Simulation summary

Compound	System	Method	Remark	Result
a-HfO$_2$ with an OH site density of 6.7 sites/nm²	trichloro(cyclopentadienyl)hafnium adsorbed on a full inhibitor layer of butanethiol (bound by BuSH + OH* → C4H9S* + H2O; 3.3 per nm²), less one molecule per cell,, in-plane cell area 1.19 nm², pressure of the gas 10 Pa	transition-state theory on ωB97M-V//r2SCAN+rVV10	not checked against measurements; one patch of a glass that a learned potential made; with estimated vibrations	log10 of the equilibrium fractional coverage by the intact molecule, ignoring reactions (250 °C) 0.0
clean Cu(111)	reaction Ru(tmm)(CO)3 → Ru(CO)3* + tmm* (Ru(tmm)(CO)3 = tricarbonyl(trimethylenemethane)ruthenium) at a full inhibitor layer of isopropanol (bound by iPrOH → C3H7O* + ½ H2; 3.4 per nm²), less one molecule per cell,, surface cell area 1.48 nm²	rev-vdW-DF2//r2SCAN+rVV10	not checked against measurements; the inhibitors move aside, over an unknown barrier	reaction energy (from the separated reactants to the adsorbed products) -0.11 eV
a-SiO$_2$ with an OH site density of 4.1 sites/nm²	MoO2Cl2 adsorbed on a full inhibitor layer of (dimethylamino)dimethyl(octyl)silane (bound by SiMe2(nOct)(NMe2) + H* → SiC10H23* + C2H7N; 2.8 per nm²), in-plane cell area 1.45 nm², pressure of the gas 10 Pa	transition-state theory on rev-vdW-DF2//r2SCAN+rVV10	not checked against measurements; one patch of a glass that a learned potential made; the slab has a lower form; with estimated vibrations	log10 of the equilibrium fractional coverage by the intact molecule, ignoring reactions (400 °C) -9.0
OH-covered wurtzite CoO(0001) (5.7 bridging OH/nm²) as a model for the native oxide on Co	reaction C3H9OSi* + H2 → C3H10OSi + H* at a full inhibitor layer of (dimethylamino)trimethylsilane (bound by SiMe3(NMe2) + H* → SiC3H9* + C2H7N; 2.8 per nm²), in-plane cell area 1.40 nm², pressure of the gas 10 Pa	transition-state theory on rev-vdW-DF2//r2SCAN+rVV10	r2SCAN+rVV10 missed its lab check on layers' densities and losses; this method nearly closes the oxide's gap	log10 of the reverse rate constant in s⁻¹ (250 °C) 11.8; Arrhenius activation energy of desorption of the gaseous product (250 °C) 0.78 eV; log10 of the rate constant of desorption of the gaseous product in s⁻¹ (250 °C) 10.6; log10 of the reaction probability per collision (250 °C) -9.0